Crystal  Space group  Theory  Theoretical density [g/cm³]  Energy relative to competing phases [meV per atom]
LuBiTe3  R3m  rev-vdW-DF2  7.59  20